First-principles data

When K2BaIrO5 (Immm) (+0.5% biaxial strain in the (001) plane) is calculated with PBEsol, the density of states N(E) averaged over approximately EF ± 0.2 eV is 0.725 states/eV per atom, the energy difference ΔE with respect to the unstrained lattice is 0.435 meV/atom and the mean in-plane normal stress in the tension-positive convention is 1.118 GPa.